DFT results

gas-phase dissociative electron attachment e⁻ + BMe2Br → BMeBr + CH3⁻; PBE0-D3(BJ)//ωB97X-D3(BJ) (remark: not checked against measurements); minimum energy thermochemically required for the reaction at 0 K: 4.43 eV
surface obtained by adding 13.5 F atoms per nm² to pristine Si(100) with tilted dimers in p(2×2) order, one impact of a neutral 25 eV Ar atom, incident along the normal, on a line that passes 0.72 Å from F 1.0 Å above the top and 1.81 Å from Si 0.2 Å below the top, slab at 0 K, depths below the host's highest atom, negative above it; r²SCAN molecular dynamics (remark: one trajectory, not a mean); depth z of the projectile 41 fs into the simulation: -1.20 angstrom; depth z of the projectile 55.1 fs into the simulation: -0.95 angstrom; depth z of the projectile 105 fs into the simulation: -1.04 angstrom; depth z of the projectile 158.2 fs into the simulation: -1.51 angstrom; depth z of the projectile 185.2 fs into the simulation: -1.92 angstrom; depth z of the projectile 238.8 fs into the simulation: -2.87 angstrom
β-Si3N4(0001) with 6.0 NH2 and 6.0 NH per nm², etch step (*N)2(*NH)HfF + H2O(g) → (*N)2HfF(OH)···*NH2 (H2O adding across the Hf-N back bond (to *NH); Hf in place of the reacting Si atom; the site also has a dative bond to *NH), 1.50 nm² cell; RPBE//r²SCAN+rVV10 (remark: not checked against measurements); E_ads of the reactant (negative if bound): -0.01 eV; E(product) − E(separated reactants): -0.33 eV
gaseous RuO2Br, name: bromodioxoruthenium; r²SCAN-D4//ωB97X-D3(BJ) (remark: not checked against measurements; a ground state's spin is unsure); IP_ad: 9.98 eV
Ca-substituted perovskite BaZrO3 (6 Ca on Ba sites per 8 formula units), one quasi-random cell, stress-free, space group P42mc; r²SCAN+rVV10 (remark: not checked against measurements); maximum deviation of oxygen from its ideal crystallographic position: 0.62 angstrom
HF2⁻-mediated Ge–O bond scission in the GeO2 model cluster Ge(OH)2F-OGe(OH)3 in water, 3 further explicit waters, etchant at 1 mol/L, associative path; ωB97M-V/C-PCM//B3LYP-D4 (remark: this method missed its lab check); Gibbs free energy barrier at 25 °C (largest rise from the reactants or any preceding minimum): 42.0 kJ/mol; lg(k/s⁻¹) per bond from Eyring theory at 25 °C and c(etchant) = 1 mol/L: 5.4
gas-phase dissociation SiMe(SiH3) → Si(SiH3) + CH3; PBE0-D3(BJ)//ωB97X-D3(BJ) (remark: not checked against measurements); bond strength (BDE, 0 K): 2.98 eV
intermediate in the aqueous cleavage of the Ge-O bond of Ge(OH)3-OSiH3 (a cluster model of SiGe's oxide) by HBr, 3 further explicit waters, etchant at 1 mol/L, its parts already together, associative path; at this point: adduct; B3LYP-D4/C-PCM; internuclear distance of the scissile Ge–O bond to the leaving group: 2.082 angstrom; length of the new Ge-Br bond: 2.432 angstrom; ∠(new ligand–central atom–leaving group): 179 degrees